{"formula": "CdCON2H4Cl2", "sg": "#2", "xc": "r2SCAN and r2SCAN+rVV10", "low-frequency dielectric constant": 5.8}
{"formula": "wollastonite-2M (monocalcium silicate)", "expt.": "CaSiO3 (wollastonite, P-1): static permittivity = 6 (at 10 kHz)", "xc": "r2SCAN", "low-frequency dielectric constant": 7.0}
{"formula": "laitakarite (Bi4Se3)", "sg": "#166", "xc": "r2SCAN+rVV10", "remark": "may be too low, without LO-TO splitting", "phonon cutoff frequency [1/cm]": 167}
{"formula": "Ca2ZnN2", "sg": "#139", "xc": "r2SCAN", "highest longitudinal-optic (LO) polar mode frequency [1/cm]": 794}
{"formula": "Sc6NiTe2", "sg": "#189", "xc": "r2SCAN", "rms thermal displacement of Sc atoms parallel to c at 298 K [Å]": 0.105, "√⟨u_⊥c²⟩ of Sc at 298 K [Å]": 0.092, "rms thermal displacement of Ni atoms parallel to c at 298 K [Å]": 0.089, "√⟨u_⊥c²⟩ of Ni at 298 K [Å]": 0.170, "rms thermal displacement of Te atoms parallel to c at 298 K [Å]": 0.077, "√⟨u_⊥c²⟩ of Te at 298 K [Å]": 0.084}
{"formula": "Al10Si2O19", "sg": "#6", "xc": "r2SCAN", "C11 [GPa]": 182, "C12 [GPa]": 48.9, "C13 [GPa]": 70.3, "C22 [GPa]": 371, "C23 [GPa]": 97.8, "C33 [GPa]": 142}
{"formula": "GeSbTe3", "sg": "R3m", "xc": "r2SCAN", "rms Fermi velocity [×10⁶ m/s]": 0.57, "logarithmic average phonon frequency ω_log [meV]": 6.9, "root-mean-square phonon energy ħω_2 weighted by electron–phonon coupling [meV]": 9.4, "λ⟨ω²⟩ [meV²]": 48, "phonon energy at which the cumulative electron-phonon coupling λ(ω) reaches half its total [meV]": 7.3, "highest phonon energy ħω_max [meV]": 24}
{"formula": "delta′-NbN", "sg": "P63/mmc", "expt.": "NbN (phase not stated): resistivity = 58 μΩ cm, resistivity = 78 μΩ cm", "xc": "r2SCAN", "a-axis resistivity at room temperature [μΩ-cm]": 20, "resistivity parallel to c at room temperature [μΩ-cm]": 15}